Computed values

optB88-vdW run on Li2LuIn in Fm-3m, neutral Lu vacancy, 32-atom cell finished: D(E) averaged from about 0.4 eV below to about 0.4 eV above E_F = 0.337 states/eV per atom
WC run on VB2 in Cmmm finished: D(E) averaged from about 0.4 eV below to about 0.4 eV above E_F = 0.407 states/eV per atom
r2SCAN run on TiBr₃, nanosheet (remark: doubtful) finished: D(E) averaged from about 0.4 eV below to about 0.4 eV above E_F = 0.382 states/eV per atom, spin polarisation in the vicinity of the Fermi level = 99.80 %
WC run on IrPt2NiAl4 in Pmm2, Cd substituting for Al (next to 6 Al, 2 Ir and 6 Pt), 25% Cd finished: D(E) averaged from about 0.4 eV below to about 0.4 eV above E_F = 0.349 states/eV per atom
r2SCAN+rVV10 run on MoTiSe₄ in P-6m2, Al_Mo center, 1 in every 4 substituted finished: D(E) averaged from about 0.4 eV below to about 0.4 eV above E_F = 0.515 states/eV per atom
r2SCAN run on Si₂CGe in P3m1 finished: D(E) averaged from about 0.4 eV below to about 0.4 eV above E_F = 0.175 states/eV per atom
PBE run on Ga₂NP in P3m1, S_N center, doped with 25% sulfur and biaxially strained by -2% in the (0001) plane finished: D(E) averaged from about 0.4 eV below to about 0.4 eV above E_F = 0.132 states/eV per atom
LDA run on VWS₃Se in P3m1, Sb_V center, 1 in every 4 substituted finished: D(E) averaged from about 0.4 eV below to about 0.4 eV above E_F = 0.365 states/eV per atom